According to PBEsol ΔSCF on r2SCAN geometries, the O-Si pair (O(i)–Si(C)) in 4H-SiC (4H polytype, charge 0, on the C site with 4 Si at 1.89 Å, atom: C with 4 Si at 1.80 to 1.95 Å and 1 O at 2.30 Å, 2.3 Å from the defect) (remark: such values missed their lab check) has a C 1s XPS chemical shift vs. the equivalent site in the defect-free crystal of -0.44 eV and a C 1s BE shift referenced to the mean over C sites in the pristine host of -0.46 eV.
According to PBEsol ΔSCF on r2SCAN+rVV10 geometries, a C atom (in C7H11HfN; bonded to H, 2 C and Hf; one of 5 alike) of the adsorbed product of the step O-H* + O-Hf(C5H5)(NMe2)2* → (O)2Hf(C5H5)(NMe2)* + HNMe2 (earlier: HfCp(NMe2)3 binds at O-H and loses NMe2 as HNMe2) on hydroxylated m-HfO2(001) slab with 7.6 bridge-bonded OH per nm² of surface (coverage 0.95 per nm²) (remark: not checked against measurements; the product may have lower forms) has a C 1s XPS chemical shift vs. C bonded to H, 2 C and Hf in the free HfCp(NMe2)3 molecule of -0.17 eV.